Computed values

[r²SCAN molecular dynamics] bare Si0.5Ge0.5(100), with buckled dimers (p(2×2)), one impact of a neutral 25 eV Ar atom, incident along the normal, aimed at a point 0.1 Å from the highest Si atom, on a line that passes 0.10 Å from Si 0.9 Å below the top and 1.97 Å from Ge 3.1 Å below the top, slab at 0 K (remark: not checked against measurements; one trajectory, not a mean): kinetic energy of the scattered Ar = 2.35 eV, fraction of incident energy retained by the reflected Ar = 9.4 %, outgoing angle of the reflected argon atom with respect to the surface normal = 30 deg, total scattering angle of reflected Ar with respect to the incident beam direction = 150 deg
[RPBE//rev-vdW-DF2] decomposition of surface-bound CF3CO to surface-bound CF2CO and fluorine adatom on Ir(211): activation barrier relative to the adsorbed reactant = 1.28 eV
[PBE0-D3(BJ)//ωB97X-D3(BJ)] RuF2(NH2) → RuF(NH2) + F (gas phase) (remark: not checked against measurements; a ground state's spin is unsure): BDE(0 K) = 3.85 eV
[scalar-relativistic r²SCAN] isolated system of one neutral silicon atom and one neutral germanium atom, lowest electronic state found: HOMO energy at 0.5 Å = -4.39 eV, HOMO energy at 0.6 Å = -7.43 eV, HOMO energy at 0.7 Å = -7.45 eV, HOMO energy at 0.8 Å = -7.60 eV, HOMO energy at 0.9 Å = -7.71 eV, HOMO energy at 1 Å = -7.79 eV
[r²SCAN+rVV10] porous OSG (SiCOH) with CH3/Si = 2/3 (Si27C18O45H54 cell), reaction Si-CH3 + HCl → Si-Cl + CH4 of one molecule with one Si-CH3 bond, at one 1.84 Å bond picked for a low product, with the attacked Si bonded to 3 O and 1 C, and the leaving C to 3 H and 1 Si at angles of 110°, 111° and 111° to the bond (remark: the glass is a bond-switching model): change in zero-point energy on forming the prereaction complex from the gas-phase molecule and the empty glass = 0.05 eV, change in zero-point energy from the isolated gas molecule and empty glass to the transition state = 0.06 eV, change in zero-point energy on reaction, from the free gas and the empty glass to the reacted glass and the free by-product = 0.08 eV
[hybrid DFT (HSE06)] InGaZnO4 (P2/m, No. 10), (Li_Zn + Li_Zn) complex, with its cations ordered, in its lowest form at each charge (remark: the pair may not be bound; not checked against measurements): lowest principal value of the defect elastic dipole, q = -2, Fermi energy at the valence-band maximum (expansion positive) = -10.9 eV, median eigenvalue of Pij for q = -2 and EF = Ev (positive = lattice expansion) = -2.5 eV, highest principal component of the elastic dipole tensor, P_max (charge state -2, Fermi level at the valence band maximum, positive for expansion of the host) = -0.3 eV
[r²SCAN+rVV10//rev-vdW-DF2] reaction of Al(CH3CH(CH2)CH3)2* with TiF4* to form Al(CH3CH(CH2)CH3)2F* and TiF3* on Al-terminated Al3Ti(110) (remark: this method puts whole depositions too far uphill; may include the slab's own magnetism): energy of reaction with all species adsorbed separately = 0.36 eV
[ωB97M-V//ωB97X-D3(BJ)] gas-phase ion-pair formation e⁻ + HfPh(OMe)3 → Hf(OMe)3⁺ + Ph⁻ + e⁻ (remark: not checked against measurements): 0 K thermochemical limit for the reaction = 8.71 eV